r²SCAN on r²SCAN+rVV10 geometries predicts that a C atom (in C4F3; bonded to F and C, and to Al of the surface) of reacted hexafluorobutadiene (split into 3 × F (on Al) and C4F3 (on Al and N)) on bare AlN(10-10) (coverage 1.08 per nm²) (remark: other products may be lower) has a Bader effective charge of carbon in the ground state of 0.13 e, a Bader charge on core-ionised C, counting the hole's positive charge of -0.59 e and a Bader electrons gained by the adsorbate upon core-hole creation (overestimates the charge transfer) of 0.43.

rev-vdW-DF2 gives an ordered monolayer of the silanetriol C4H12O3Si (O-H* + R-Si(OH)3 → O-Si(OH)2R* + H2O, R = butyl) on Si(111), with one OH on each top Si atom (remark: this kind of calculation missed its lab check; the silanes aren't cross-linked) a surface density that minimises the energy per molecule, of the two values 3.13 and 3.91 of 3.13 molecules/nm².

PBEsol on HSE06 geometries gives an Au dopant on a Ga site (Au_Ga) in GaP (charge -1, spin 1/2, about Cs symmetry, nucleus: Ga with 4 P at 2.32 to 2.37 Å, 5.95 Å from the atom with the most spin) a ∫(ρ↑ − ρ↓) dV over the atom's Voronoi cell of 0.010 electrons.

RPBE//rev-vdW-DF2 gives the reaction SiCl4* → SiCl3* + Cl* on Ni/Si-terminated NiSi(111) precovered with 6.9 CO per nm² (1.16 nm² cell) (remark: the surface itself rearranges; the reactant is unbound in this method, so this means little) an activation barrier relative to the adsorbed reactant of 2.53 eV.

TASK on r²SCAN geometries gives the F-43m phase of ZnTe with N-for-Te substitution at 6.25% of the Te positions (doping level 1.1×10²¹ cm⁻³) (periodic array of neutral dopants, at the undoped r2SCAN+rVV10 lattice, no spin-orbit coupling) (remark: the same calculation in HSE06 missed its lab check) a calculated doped-minus-undoped band gap difference using the host-like band edges of -0.630 eV.

a collision-limit estimate on ωB97M(2)//PBE0-D3(BJ) predicts that the gas-phase reaction TaCl5(AsH3) → TaCl5 + AsH3 (remark: not checked against measurements) has a log10(k∞,max/s⁻¹) at 200 °C of 11.6 and a log10(k∞,max/s⁻¹) at 300 °C of 12.6.

r²SCAN+rVV10 gives a free-standing (111) slab of polar orthorhombic (Pca21) HfO2 with 6 cation layers (polar axis c, with 1 × (OH⁻ added on the positive face and H⁺ added on the negative face), doped with 2 Gd for Hf and 1 O vacancy per 45 Å² cell, dopants in the outermost cation layer at the polarization's negative face) (remark: not checked against measurements; includes a lasting rearrangement of the host) a mean change on doping in the bond vectors of cation layer 1, counted from the polarization's positive face of 0.00 Å, a mean change on doping in the bond vectors of cation layer 2, counted from the polarization's positive face of 0.00 Å, a mean change on doping in the bond vectors of cation layer 3, counted from the polarization's positive face of 0.01 Å, a mean change on doping in the bond vectors of cation layer 4, counted from the polarization's positive face of 0.02 Å, a mean change on doping in the bond vectors of cation layer 5, counted from the polarization's positive face of 0.12 Å and a mean change on doping in the bond vectors of cation layer 6, counted from the polarization's positive face of 0.66 Å.

LAK on r²SCAN geometries predicts that an O atom (bonded to 4 Zn at 1.95 to 2.02 Å) in amorphous indium zinc oxide with an atomic In:Zn ratio of 1:3 (defect-free, quenched sample 5) (remark: such values missed their lab check; a learned potential made the glass) has a C_Q (e²qQ/h) of ¹⁷O of -2.24 MHz.

binary-encounter-Bethe (BEB) theory on Hartree-Fock orbitals with an ωB97M-V threshold predicts that gaseous Al(NMe2) (name: (dimethylamido)aluminium) (remark: this method missed its lab check) has a peak value of the total electron ionisation cross-section Q_ion of 11.3 Å².

RPBE//rev-vdW-DF2 gives the surface reaction CH3CH2OH_ads → CH3CHOH_ads + H_ads on Mo(110) with 10.7 × 10¹⁴ cm⁻² of preadsorbed CO (1.12 nm² cell) (remark: includes a transfer of charge that depends on the cell, and is probably overstated) an activation barrier for the back reaction starting from separately adsorbed products of 2.29 eV.

DFT-r2SCAN gives a Zn atom (with a share of the trapped electrons; neighbours O at 1.98, 2.17 and 2.20 Å; nearest metal In at 2.58 Å; 1.57 Å from the defect) at an O vacancy with one H 3.0 Å away (charge -1; as H on metal; the missing O was bonded to 1 In, 1 Ga and 1 Zn; the metals nearest to the vacant site are Zn at 1.6 Å, In at 2.0 Å, Ga at 2.5 Å, Zn at 3.1 Å and Zn at 3.5 Å) in a-InGaZnO4 model prepared by cooling at 270 K/ps (remark: such values missed their lab check; a learned potential made the glass; it may ionize in a larger cell; metals trap two of the electrons, and in HSE06 such forms are almost never as stable as charge +1; includes a lasting rearrangement of the glass) a ⁶⁷Zn quadrupolar coupling constant C_Q of -25.5 MHz and an EFG asymmetry parameter η of 0.53.

ωB97X-D3(BJ) gives the gas-phase reaction RhF6 + HCOOH → Rh(HCOO)F5 + HF a Rh–F bond distance (reacting bond, first reactant) of 1.81 Å, a Mayer bond order of the reacting Rh-F bond in the first reactant of 0.90, a q_Hirshfeld(Rh) in the first reactant of 1.05 e, a bond distance d(H–O) (reactant 2, reacting bond) of 0.97 Å and a Mayer bond order of the reacting H-O bond in the second reactant of 0.95.

DFT-r2SCAN predicts that Si on La's site next to Sr on La's site in hexagonal La2O3 (space group P-3m1) (in its lowest form at each charge) (remark: not checked against measurements) has a lowest diagonal component of the elastic dipole tensor in its principal axes, for charge state -2 and a Fermi level at the valence band edge (positive if it swells the crystal) of 1.2 eV, a middle eigenvalue of the elastic dipole tensor, charge state -2, EF at the valence band maximum (positive for lattice expansion) of 6.3 eV and a largest principal elastic dipole component, q = -2, Fermi level referenced to and set at the VBM (positive sign for lattice dilation) of 11.3 eV.

r²SCAN+rVV10 predicts that hydroxylated α-Al2O3(1-102), with 4.1 terminal OH and 4.1 bridging OH per nm², after adsorbing 0.8 HCl per nm² (1.22 nm² cell) (remark: the starting surface has a lower form) has an initial-state mean Bader charge of the surface oxygen atoms that go on to bond 1 added H of -1.40 e and a mean net atomic charge (Bader) after modification, surface O with 1 added H neighbours of -1.36 e.

DD-PBE0 on HSE06 geometries gives a Mg–Mg defect pair (Mg_Hf–Mg_Hf) in ferroelectric orthorhombic HfO2 (charge -1, spin 1/2, about C1 symmetry, nucleus: Hf with 7 O at 2.04 to 2.30 Å, 2.3 Å from the atom with the most spin) (remark: this charge is never the stable one; the electron may be partly the host's own) a ∫(ρ↑ − ρ↓) dV over the atom's Voronoi cell of -0.005 electrons.

PBEsol on rescaled r²SCAN geometries predicts that the complex of two manganese atoms replacing two ruthenium atoms in hexagonal Ru (space group P63/mmc, #194) (96-site supercell, 3.78 Å apart, on lattice sites 3.79 Å apart, sharing 4 host neighbours, parallel moments) (remark: the same calculation in r2SCAN missed its lab check on indium's pairs in Cu and Ag; the functionals find different magnetic states) has a binding energy (positive for attraction) of 0.002 eV.